At the DFT (r2SCAN) level, LaMgCuAg (space group F-43m) shows a mean Bader basin volume (La) of 22.6 Å³, a mean Bader basin volume (Mg) of 8.7 Å³, a mean Bader basin volume (Cu) of 26.5 Å³ and a mean Bader basin volume (Ag) of 30.5 Å³.

At the DFT (r2SCAN) level, ScHfNi4 (space group F-43m) shows a nearest neighbours (Ni–Ni) of 2.42 Å, a nearest neighbours (Hf–Ni) of 2.84 Å and a nearest neighbours (Sc–Ni) of 2.84 Å.